- Fe2N (space group No. 164): SCAN (remark: doubtful: it includes the strain energy of another functional's geometry) relative energy vs. the P-31m polymorph 32.10 meV/atom
- Cr2N (space group No. 141): HSE06 (remark: doubtful: it includes the strain energy of another functional's geometry) relative energy vs. the P-31m polymorph 54.77 meV/atom
- AgCu8 (space group No. 12): PBEsol relative energy vs. the P-31m polymorph -5.44 meV/atom